HSE06 on r²SCAN geometries predicts that an O atom (bonded to 1 In, 1 Ga and 1 Zn; 2.51 Å from the defect) at an O vacancy holding one H (charge -1; as H on metal; the missing O was bonded to 2 In, 1 Ga and 1 Zn; nearest metals Zn at 1.6 Å, Ga at 2.2 Å, In at 2.4 Å, Ga at 3.1 Å and In at 3.3 Å) in am-InGaZnO4 (remark: such values missed their lab check; a learned potential made the glass; metals trap two of the electrons, and in HSE06 such forms are almost never as stable as charge +1) has a quadrupole coupling C_Q of ¹⁷O of 2.88 MHz. HSE06 on r²SCAN geometries gives an O atom (bonded to 1 In and 2 Ga; 2.54 Å from the defect) at an O vacancy holding two H (charge 0; as two H on metals; the missing O was bonded to 2 In, 1 Ga and 1 Zn; nearest metals In at 1.6 Å, Ga at 1.8 Å, Zn at 2.7 Å, In at 3.3 Å and Ga at 3.8 Å) in a-In–Ga–Zn–O with cation ratio In:Ga:Zn = 1:3:2 (remark: such values missed their lab check; a learned potential made the glass; the structure isn't a minimum in HSE06; includes a lasting rearrangement of the glass) a quadrupole coupling C_Q of ¹⁷O of -3.72 MHz.